Co₉Fe₆₈P₂₃ glass | r²SCAN (remark: a learned potential made the glass; this method failed its lab check) | vibrational thermal conductivity at 300 K 0.86 W/(m K)